DFT results

| Crystal | Symmetry | System | Method | Result |
|---|---|---|---|---|
| Bi1 O6 Sr2 V1 | Cmc2₁ | - | r2SCAN | bulk modulus B0 58 GPa |
| (103)-oriented La3 Pd4 Sb4 surface | Immm | - | r2SCAN | work function Φ 3.2 eV |
| Ga1 Ir2 Y2 | Immm | - | r2SCAN | bulk modulus B0 133 GPa |
| C1 Ru32 Ta8 Zn24 | I4mm | spin-paired calculation | r2SCAN | formation energy per atom -0.1 eV per atom |